Computed values

PBEsol run on CsCdCl₃ (No. 194) (remark: without LO-TO splitting) finished: highest zone-center phonon frequency = 250 cm-1
HSE06 run on ZnCdSn2P3Sb (P1) finished: formation energy = -0.15 eV/atom
r2SCAN run on InGaSb2 (P-4m2), +5.4% shear strain between [110] and [001] finished: energy relative to the unstrained cell = 9.652 meV/atom, shear stress = 1.787 GPa
PBEsol run on TiCrSn₂O₈ (No. 71) finished: Poisson's ratio (Hill average) = 0.302, longitudinal speed of sound in a polycrystal = 7.694 km/s, transverse speed of sound in a polycrystal = 4.097 km/s, elastic Debye temperature = 612.5 K
PET-OMat-S (machine-learned potential) run on Ta₄GaSiN₂ (No. 187) (remark: without LO-TO splitting) finished: highest zone-center phonon frequency = 600 cm-1
HSE06 run on Sn2Ge2STe3 (R3m), +3% biaxial strain in the (0001) plane, other dimensions held finished: calculated band gap = 0.86 eV
r2SCAN run on Ta7Pt (I4/mmm), -1.5% uniaxial strain along [100], other dimensions held finished: density of states within about 0.2 eV of the Fermi level = 0.658 states/eV per atom, energy relative to the unstrained cell = 4.176 meV/atom, uniaxial stress, positive in tension = -5.217 GPa
PET-OMAD-S (machine-learned potential) run on Ca₂AgSn (No. 123) finished: lowest optical phonon at the zone centre (negative if imaginary) = 73.69 cm⁻¹